Compound & Symmetry & Theory & Result \\
\hline
BiMgO2F & P4mm & r2SCAN meta-GGA & electron effective mass in the ab plane 0.34 mₑ; electron effective mass along c 0.52 mₑ \\
Al4As2O9 & Pbam & r2SCAN meta-GGA & electron effective mass along [100] 0.60 mₑ; electron effective mass along c 0.69 mₑ; electron effective mass along b 1.7 mₑ \\
petedunnite (ZnCaSi₂O₆) & C2/c & r2SCAN meta-GGA & electron mass 6° off the a-axis 0.41 mₑ; electron effective mass along b 0.43 mₑ; electron effective mass at 6° from c* 0.44 mₑ \\
Bi2CdF12 & P-1 & r²SCAN+rVV10 & effective mass of electrons (8° from the normal to the a–c plane) 0.81 mₑ; electron effective mass me* at 16° from c 0.82 mₑ; electron mass 15° off the a-axis 0.86 mₑ \\
orthorhombic MoK₂RbO₄ & Fmm2 & r²SCAN+U & electron effective mass along b 2.7 mₑ; electron effective mass along [100] 3.7 mₑ; electron effective mass along c 4.5 mₑ \\
monoclinic vanadium(II) phosphate (V₃(PO₄)₂) & P2₁/c & r²SCAN+U & electron effective mass at 8° from [10−1] 0.56 mₑ; electron effective mass along b 0.57 mₑ; electron effective mass at 21° from [101] 0.61 mₑ \\
rhombohedral Ho₃PrRb₄Se₈ & R-3m & r²SCAN+rVV10 & electron effective mass in the ab plane 0.49 mₑ; electron effective mass along c 0.72 mₑ \\
trigonal W₂TeSe₃ & P3m1 & r²SCAN+rVV10 & electron effective mass in the ab plane 0.36 mₑ; electron effective mass along c 2.6 mₑ \\
rhombohedral Ga₂LiKFr₄F₁₂ & R-3m & r2SCAN meta-GGA & electron effective mass in the ab plane 0.43 mₑ; electron effective mass along c 0.41 mₑ \\
orthorhombic Au₂Cs₅OI & Immm & r²SCAN+rVV10 & electron effective mass along c 1.0 mₑ; electron effective mass along [100] 1.1 mₑ; electron effective mass along b 1.1 mₑ \\
monoclinic Cr₂Na₂SbS₆ & C2/m & r2SCAN meta-GGA & electron mass 7° off the a-axis 1.6 mₑ; electron effective mass along b 1.9 mₑ; electron effective mass at 7° from c* 2.7 mₑ \\
triclinic Cu₂Cs₂Sb₂Se₅ & P-1 & r²SCAN+rVV10 & me* (25° from a*) 0.87 mₑ; electron effective mass at 20° from [101] 1.0 mₑ; effective mass of electrons at an angle of 8° to the crystallographic b axis 3.5 mₑ \\
triclinic C₁₂H₁₅NO₄ & P-1 & r²SCAN+rVV10 & electron effective mass me* at 3° from c 8.8 mₑ; electron mass 5° off the a-axis 27 mₑ \\
tetragonal MnRa₃O₅ & I4/mcm & r²SCAN+U & electron effective mass along c 23 mₑ \\
monoclinic VKHSe₂O₇ & P2₁/m & r²SCAN+U & electron effective mass along [100] 2.1 mₑ; electron effective mass along b 43 mₑ \\
monoclinic TaInSr₂O₆ & P2₁/c & r2SCAN meta-GGA & electron effective mass at 15° from c* 0.72 mₑ; electron effective mass along b 0.76 mₑ; electron mass 15° off the a-axis 0.93 mₑ \\
orthorhombic potassium tetrabromomercurate(II) (K₂HgBr₄) & Pbam & r²SCAN+rVV10 & electron effective mass along c 0.44 mₑ; electron effective mass along b 0.46 mₑ; electron effective mass along [100] 0.69 mₑ \\
triclinic C₂₀H₂₈CoN₄O₁₂ & P-1 & r²SCAN+rVV10 & effective mass of electrons at an angle of 22° to the crystallographic b axis 11 mₑ; electron effective mass me* at 13° from c 45 mₑ \\
monoclinic CrMn₂O₅ & P2/c & r²SCAN+U & electron mass 16° off the a-axis 1.2 mₑ; electron effective mass at 16° from c* 2.9 mₑ; electron effective mass along b 5.2 mₑ \\
monoclinic C₄H₈N₁₂O₆ & P2₁/c & r²SCAN+rVV10 & electron effective mass at 7° from [10−1] 3.2 mₑ; electron effective mass along b 4.3 mₑ; electron effective mass at 13° from [101] 9.3 mₑ \\
BaNiIO6 & P312 & r2SCAN meta-GGA & electron effective mass in the ab plane 3.9 mₑ; electron effective mass along c 7.8 mₑ \\
CsRb2VSe4 & I-42m & r²SCAN+rVV10 & electron effective mass in the ab plane 1.4 mₑ; electron effective mass along c 1.0 mₑ \\
Ag3HS2 & R-3m & r2SCAN meta-GGA & electron effective mass in the ab plane 0.42 mₑ; electron effective mass along c 0.38 mₑ \\
tetragonal ZrSrN₂ & I4₁/amd & r2SCAN meta-GGA & electron effective mass in the ab plane 0.10 mₑ; electron effective mass along c 1.6 mₑ \\